Simulation summary

2×1-reconstructed (100) face of silicon with one hydrogen atom chemisorbed on every dimer atom, band of the rock of CH2 bonded to C and Si (mixed with the symmetric Si-O stretch of O bonded to C and Si; 2 modes per cell) at the reacting site after the step Si-H* + Si(nPr)(OMe)3 → Si-Si(nPr)(OMe)2* + MeOH, computational cell 1.2 nm² in area
functional: r2SCAN+rVV10
remark: the product may have lower forms
share of the assigned vibration in the band: 37 %

gaseous W(tBu)F4, name: (tert-butyl)tetrafluorotungsten
functional: ωB97M-V//ωB97X-D3(BJ)
remark: not checked against measurements
IP_ad: 7.96 eV

Cl-transfer step from adsorbed Zn(C2H5)Cl to the Ir(111) surface, Zn(C2H5)Cl* → Zn(C2H5)* + Cl*
functional: RPBE//rev-vdW-DF2
remark: a bond is so stretched that an adsorbate may be little more than its pieces
activation energy from the adsorbed reactant: 0.01 eV

diamond (C), substitutional Al, total magnetic moment 1 μB for q = 0 and 0 μB for q = -1
functional: HISS
remark: such values missed their lab check
Eem for electron capture at q = 0 (vertical, if radiative): 4.61 eV
vertical defect-to-conduction-band transition energy, initial charge -1: 5.20 eV
vertical PL energy, valence band hole captured by the defect at q = -1: 0.82 eV
vertical hole photoionization energy of the defect in charge state 0: 1.41 eV